Crystal; Symmetry; Theory; Remark; Energy of mixing from InGaAl2N4 and InGaB2N4 in the Pm structure [meV/atom]
InGaAlBN4; Pm; SevenNet-l3i5 (machine-learned potential); doubtful: the cell and its end members may not have kept one structure; 10.64